clean (001) facet of m-HfO2, etch step *OH + *OH → *O + H2O(g) (H2O forming from OH and a neighbouring OH; once the site has reacted with 2 HBr), A = 1.06 nm² per surface cell / transition-state theory on r2SCAN+rVV10 (remark: not checked against measurements; the initial surface may have a lower form; the products lie above the transition state; the surface is metastable, as it has a lower form) / lg(k/s⁻¹) for passage over the barrier at 25 °C -9.4 / lg(k/s⁻¹) for passage over the barrier at 250 °C 0.2 / lg(k/s⁻¹) for passage over the barrier at 600 °C 5.3
silicon (100)-(2×1) with a single fluorine on each dimer atom, etch step (*Ge)SiF3 + *Ge-F → *Ge + *Ge + SiF4(g) (SiF4 leaving, with a neighbour's F; once the site has reacted with 2 F2; Ge in place of three of the site's Si neighbours), A = 1.18 nm² per surface cell / transition-state theory on HSE06-D3(BJ)//r2SCAN+rVV10 (remark: r2SCAN+rVV10 missed its lab check on barriers) / lg(k/s⁻¹) for passage over the barrier at 25 °C 2.5 / lg(k/s⁻¹) for passage over the barrier at 250 °C 7.0 / lg(k/s⁻¹) for passage over the barrier at 600 °C 9.4
hydroxylated α-cristobalite SiO2(101) with 4.9 single silanols per nm², reaction O-AlMe(OiPr)* → O-AlMe(OH)* + MeCH=CH2 (alkene elimination; following O-H* + AlMe2(OiPr) → O-AlMe(OiPr)* + CH4; the grafted Al is bonded to one O and one OH of the surface), lateral cell area of 1.63 nm² / transition-state theory on RPBE//r2SCAN+rVV10 (remark: not checked against measurements) / log10[k(100 °C)/s⁻¹] -11.4 / log10[k(200 °C)/s⁻¹] -6.2 / log10[k(300 °C)/s⁻¹] -2.9 / log10[k(400 °C)/s⁻¹] -0.5
beta-Si3N4 (0001) surface, 6.0 NH2/nm² + 6.0 NH/nm², reaction N-H* + Hf(NMe2)4 → N-Hf(NMe2)3* + HNMe2 (first ligand exchange), lateral cell area of 1.50 nm² / transition-state theory on rev-vdW-DF2//r2SCAN+rVV10 (remark: r2SCAN+rVV10 missed its lab check on barriers) / log10(k/s⁻¹) from the adsorbed state at 100 °C 3.3 / log10(k/s⁻¹) from the adsorbed state at 200 °C 5.3 / log10(k/s⁻¹) from the adsorbed state at 300 °C 6.6 / log10(k/s⁻¹) from the adsorbed state at 400 °C 7.5